Calculated properties

When a Zn atom (neighbours O at 1.90, 1.94, 1.99 and 2.02 Å; nearest metal Zn at 2.95 Å; 2.53 Å from the defect) at interstitial H (charge +1; as a hydroxyl; nearest metals Ga at 2.4 Å, Zn at 2.5 Å, Zn at 2.6 Å, Zn at 3.1 Å and Ga at 3.2 Å) in a-InGaZnO (In:Ga:Zn = 5:1:3) is calculated with r²SCAN (remark: not checked against measurements; a learned potential made the glass; includes a lasting rearrangement of the glass; without the cell's charged background, about 0.2 eV higher per unit of positive charge; with the core hole its sign may differ), the initial-state Zn 1s core-level shift (CLS) from the mean Zn binding energy in the defect-free film is 0.05 eV and the Zn 1s binding energy shift in the initial-state approximation, relative to the same atom without the defect is 0.18 eV.

When a C atom (bonded to 3 H and C; 0.9 Å above the adsorbate-free surface's top heavy atom) of intact adsorbed iPrOH on amorphous SiO$_{2}$ after drying, with 1.4 free OH/nm² and exposed, strained Si centers (areal coverage of 0.69 per square nanometer) is calculated with HSE06 ΔSCF on r²SCAN+rVV10 geometries (remark: not checked against measurements; one small patch, and a learned potential made the glass; the surface is metastable, as it has a lower form; at best metastable, as a reacted form is lower), the core-level C 1s binding-energy shift (relative to C bonded to 3 H and C in gaseous iPrOH) is 0.69 eV.

When an O atom (bonded to 2 In and 2 Zn; 2.10 Å from the defect) at interstitial H (charge +1; as a hydroxyl; nearest metals Zn at 2.2 Å, Zn at 2.3 Å, In at 2.7 Å, In at 2.8 Å and Zn at 2.9 Å) in non-crystalline In-Zn oxide of metal composition In:Zn = 1:3 is calculated with HSE06 on r²SCAN geometries (remark: such values missed their lab check; a learned potential made the glass), the ¹⁷O quadrupolar coupling constant C_Q is 3.35 MHz.

When acetylacetone (enol) adsorbed on Si(100)-(2×1), with one H on each dimer atom (0.85 intact molecules per nm²) is calculated with r²SCAN+rVV10 (remark: at best metastable, as a reacted form is lower in r2SCAN+rVV10), the closest-contact distance between adsorbate O and surface Si atoms not bonded to each other is 3.26 angstrom and the largest change in oxygen-hydrogen bond length on adsorption is -0.018 angstrom.

We ran r²SCAN+rVV10 on GaN with 6.25% cation-site Si doping compensated by 2.08% cation-site vacancies in the layered-hexagonal (h-BN-type) phase, layers held planar (cell and ions relaxed to zero stress, single Ga$_{44}$Si$_{3}$N$_{48}$ SQS cell) and found that its effective coordination number of Ga is 3.5, its average first-shell bond length of Ga is 1.929 angstrom, its effective coordination number of Si is 3.7, its average first-shell bond length of Si is 1.774 angstrom, its effective coordination number of N is 3.4 and its average first-shell bond length of N is 1.915 angstrom.

We ran scalar-relativistic Hartree-Fock on an isolated system of one neutral manganese atom and one neutral copper atom (lowest-energy state found, with respect to the isolated atoms) (remark: not checked against measurements) and found that its interaction energy at a separation of 2 Å is 1.543 eV and its interaction energy at a separation of 2.2 Å is 0.574 eV.

We ran PBEsol on Hg$_{3}$Tl (Pm-3m) (structure optimized with r2SCAN) and found that its ballistic conductance per unit area across the (001) plane is 0.528 ×10¹⁵ S/m², its ballistic conductance per unit area across the (110) plane is 0.530 ×10¹⁵ S/m² and its ballistic conductance per unit area across the (111) plane is 0.538 ×10¹⁵ S/m².

When a Mo interstitial defect (Mo$_{i}$) in anatase (TiO$_{2}$) is calculated with r²SCAN with HSE06 band edges (remark: a lower state may be missing; less sure for a partly filled d or f shell; the host's gap is unsure), the charge-state transition level (+3/+2) referenced to the VBM is 3.00 eV and the charge-state transition level (+3/+2) under the CBM is 0.63 eV.

When a free-standing (101) slab of tetragonal (P42/nmc) HfO$_{2}$ with 5 cation layers (indexing cell 3.6 × 3.6 × 5.2 Å, biaxial strain: +1.5%, adsorbates: none) is calculated with r²SCAN+rVV10 (remark: not checked against measurements; it may have no barrier to the lower form; only metastable), the surface stress along the 7.24 Å cell edge (tensile positive) is 2.42 N/m, the surface stress component perpendicular to the 7.24 Å axis (positive in tension) is 2.27 N/m and the shear surface stress abs(f$_{12}$) (axis 1 along the 7.24 Å lattice vector) is 1.42 N/m.

When interstitial Na in InAl7N8 (Cm) (an ordered alloy, with the pure elements as reservoirs) is calculated with HSE06 (remark: a lower state may be missing; not checked against measurements), the defect formation energy E^f for a mid-gap Fermi level is 3.52 eV, the favoured charge state with the Fermi energy at the middle of the band gap is 1 e and the formation energy at the VBM for charge state +1 is 1.24 eV.

We ran RPBE on rescaled PBEsol geometries on the (530) surface of MoSi2 (C11b structure, unreconstructed, vicinal to (110)) (remark: not checked against measurements) and found that its specific surface energy is 2.2 J/m^2.

When the aqueous equilibrium [WO3(OH)]⁻ + HF + H2O ⇌ [WO2F(OH)2(H2O)]⁻ is calculated with DLPNO-CCSD(T)/CBS//B3LYP-D4 plus ωB97M-V/SMD solvation with no outer waters (remark: not checked against measurements, and ωB97M-V/SMD's mean absolute error on binding constants is 8.1 log units), the log10 equilibrium constant (25 °C) is 3.0.

We ran rev-vdW-DF2 on HCN* on Al/Rh-terminated RhAl(110) (remark: this method missed its lab check on binding energies) and found that its Gibbs free energy change on adsorption (harmonic) at 200 °C and 10 Pa is -0.11 eV, its Gibbs free energy change on adsorption (harmonic) at 300 °C and 10 Pa is 0.14 eV and its Gibbs free energy change on adsorption (harmonic) at 400 °C and 10 Pa is 0.39 eV.

We ran LAK on r²SCAN geometries on an O atom (bonded to 1 In, 1 Ga and 1 Zn; 3.89 Å from the defect) at an O vacancy holding one H (charge +1; as H on metal; the missing O was bonded to 2 Ga and 1 Zn; nearest metals Ga at 1.7 Å, Zn at 1.8 Å, Ga at 2.1 Å, Zn at 3.6 Å and In at 3.6 Å) in a-InGaZnO$_{4}$ cooled at a rate of 3 × 10¹² K/s (remark: such values missed their lab check; a learned potential made the glass; includes a lasting rearrangement of the glass) and found that its ¹⁷O quadrupolar coupling constant C_Q is 4.74 MHz.

We ran r²SCAN+rVV10 on wurtzite ZnO doped with 4.17% Sr on the cation sites (zero stress, one Zn$_{46}$Sr$_{2}$O$_{48}$ SQS supercell, coherent switching path through the planar layered-hexagonal structure) (remark: this method missed its lab check; real films switch at far lower fields) and found that its intrinsic switching field from the maximum slope of the energy path, forward is 18.4 MV/cm and its intrinsic E$_{c}$ from the steepest slope of the path (backward) is 18.3 MV/cm.

We ran PBEsol on SrBi3 (Pm-3m) (r2SCAN structure) (remark: without dispersion, so weakly bound layers or chains may lie too far apart) and found that its resistivity–mean free path product, constant-λ approximation is 13.1 ×10⁻¹⁶ Ω m².

We ran r²SCAN+rVV10//rev-vdW-DF2 on Al/Ni-terminated NiAl(110) with adsorbed cyclo-CH$_{2}$CH$_{2}$CH$_{2}$CH$_{2}$CH$_{2}$ (remark: the same calculation in rev-vdW-DF2 missed its lab check) and found that its E$_{ads}$ (negative if bound) is -0.41 eV and its formation energy with CH$_{4}$(g) and H$_{2}$(g) as reference states is 3.51 eV.

When As on the Ga site (As$_{Ga}$) in β-Ga$_{2}$O$_{3}$ (Wyckoff position 4i, 6-fold coordinated by O, average bond length 2.00 Å) is calculated with HSE06, the distance between As and its nearest neighbor O in the +2 charge state is 1.82 angstrom, the As off-site displacement, q = +2 is 0.04 angstrom, the distance between As and its nearest neighbor O in the 0 charge state is 1.88 angstrom and the As off-site displacement, q = 0 is 0.11 angstrom.

We ran harmonic transition-state theory on rev-vdW-DF2 on breakdown of Rh(CH$_{2}$CHCH$_{2}$)$_{2}$(CH$_{2}$CHCH) already adsorbed on rhodium (211) into Rh(CH$_{2}$CHCH$_{2}$)$_{2}$* and CH$_{2}$CHCH* (remark: this method missed its lab check on barriers; the saddle is mainly another motion than the bond's breaking) and found that its log10(k$_{f}$/s⁻¹) at 200 °C is 11.3, its log10(k$_{f}$/s⁻¹) at 300 °C is 11.6, its log10(k$_{f}$/s⁻¹) at 400 °C is 11.8 and its log10(k$_{rev}$/s⁻¹) at 300 °C, per site at unit coverages is 7.4.

We ran r²SCAN on Hf$_{0.5}$Zr$_{0.5}$O$_{2}$:La (Pca2₁, 6.25% cation-site substitution, 1.56% of O sites vacant for charge balance) (ε$_{biax}$ = +2%, (111) film, one Hf$_{15}$Zr$_{15}$La$_{2}$O$_{63}$ SQS, monodomain, axes: 1 long, 3 along P (P = 0 in fluorite)) (remark: not checked against measurements) and found that its C$_{11}$ is 231 GPa, its C$_{22}$ is 336 GPa, its C$_{33}$ is 346 GPa, its C$_{23}$ is 103 GPa, its C$_{13}$ is 60 GPa and its C$_{12}$ is 75 GPa.

When trisilylamine adsorbed on amorphous Si3N4 with 4.3 NH2 and 4.3 NH per nm² (0.86 intact molecules per nm²) is calculated with r²SCAN+rVV10 (remark: one small patch, and a learned potential made the glass; the surface is metastable, as it has a lower form), the closest-contact distance between adsorbate Si and surface N atoms not bonded to each other is 2.56 angstrom and the largest change in silicon-nitrogen bond length on adsorption is 0.053 angstrom.

We ran HSE06 on r²SCAN+rVV10 geometries on a free-standing (101) film of 2 cation layers cut from tetragonal (P42/nmc) Hf0.5Zr0.5O2 (indexed on a 3.6 × 3.6 × 5.2 Å cell, Hf and Zr in alternate planes, with 4 H2O taken up on each face per 45 Å² cell) (remark: the same calculation in r2SCAN+rVV10 missed its lab check) and found that its specific surface energy (mean of both faces, relative to the crystal and free H2O at 0 K) is -0.2 J/m^2 and its energy of adsorption on the initially bare film, per H$_{2}$O (negative when energetically favoured) is -0.942 eV.

We ran PBEsol on Zn impurity at the Σ5 (310)[001] symmetric tilt grain boundary in face-centered cubic Cu (0.81 nm² per solute atom) (remark: only its sign in r2SCAN was checked against measurements) and found that its Rice-Wang change in work of separation per solute atom, solute left in its as-cleaved position (negative if embrittling) is -0.07 eV.

When a Zn atom (bonded to 5 O; to 4 O without the defect; 2.49 Å from the defect) at interstitial H (charge +1; as a hydroxyl; nearest metals Ga at 2.4 Å, Zn at 2.5 Å, Zn at 2.6 Å, Zn at 2.8 Å and Ga at 2.9 Å) in a-InGaZnO (In:Ga:Zn = 1:1:2) is calculated with r²SCAN (remark: such values missed their lab check; a learned potential made the glass), the nuclear quadrupole coupling constant C_Q of ⁶⁷Zn is -25.3 MHz and the quadrupolar asymmetry is 0.15.

We ran LAK on r²SCAN geometries on an O atom (bonded to 4 Zn; 3.61 Å from the defect) (the lower in coupling of 2 such) at interstitial H (charge +1; as a hydroxyl; nearest metals Zn at 2.3 Å, Zn at 2.4 Å, Zn at 2.4 Å, Zn at 2.6 Å and Zn at 2.7 Å) in a-InGaZnO (In:Ga:Zn = 1:1:4) (remark: such values missed their lab check; a learned potential made the glass; includes a lasting rearrangement of the glass) and found that its ¹⁷O quadrupolar coupling constant C_Q is -1.07 MHz.

We ran HSE06 on r²SCAN geometries on In$_{2}$O$_{3}$ in the Ia-3 structure with 3.12% substitution of In by Si (9.5×10²⁰ cm⁻³) (ordered array of neutral impurities, 6 nearest-neighbor O, pure host's r2SCAN lattice, local symmetry -3, spin-orbit coupling neglected) (remark: not checked against measurements; another form is close in energy, and other methods may prefer it) and found that its impurity scattering potential for electrons (rms matrix element times cell volume) at q = 0.62 Å⁻¹ and 1.21 eV from the conduction band edge is 14 eV Å³.

We ran CCSD(T)//ωB97X-D3(BJ) on the dissociative attachment process e + SeH(SiH$_{3}$) → H⁻ + Se(SiH$_{3}$) in the gas phase (remark: not checked against measurements) and found that its 0 K thermochemical threshold energy is 2.54 eV.

We ran PBE0-D3(BJ)//ωB97X-D3(BJ) on the gas-phase ion-pair formation e⁻ + Nb(NtBu)Br2 → Nb(NtBu)Br⁺ + Br⁻ + e⁻ (remark: not checked against measurements) and found that its 0 K thermochemical threshold energy is 7.76 eV.

We ran HSE06-D3(BJ) on r²SCAN+rVV10 geometries on a bilayer of GaSe-type In2SSe (Se-In-In-S from the bottom) on InSe midway between AbbA BaaB and AbbA CbbC stacking (sites lettered from the bottom, anions in capitals, strained to a common lattice) (remark: not checked against measurements) and found that its electrostatic potential of the top vacuum region relative to the bottom one is -182.2 mV.

We ran r²SCAN+rVV10 on an O atom (bonded to C, and to W of the surface; accepting an H bond from O) of intact adsorbed hexafluoroacetylacetone (enol) on adsorbate-free W (110) facet (areal coverage of 0.88 per square nanometer) and found that its O-C bond distance is 1.41 angstrom, its d(O–W_surf) is 2.00 angstrom, its H···A distance as acceptor A in O–H···A is 1.59 angstrom and its Δz above the uppermost heavy atom of the adsorbate-free surface is 2.1 angstrom.

When Au on the C site (Au$_{C}$) in β-SiC is calculated with DD-RSH-CAM + a hydrogenic model with r²SCAN's band mass (remark: spin-orbit coupling matters here, and is left out; less sure for a partly filled d or f shell), the charge-state transition level (+1/0) referenced to the VBM is 2.40 eV and the charge-state transition level (+1/0) under the CBM is 0.04 eV.

We ran PBE0-D3(BJ) on gaseous AsMe2(SH) and found that its dipole moment μ is 1.51 D, its energy of the highest-lying occupied molecular orbital is -7.03 eV, its calculated energy difference between the LUMO and the HOMO is 6.49 eV, its ZPE is 218.9 kJ mol⁻¹, its S°(298 K) is 355 J/(mol K) and its harmonic frequency of the mode with the highest IR intensity is 590 cm^-1.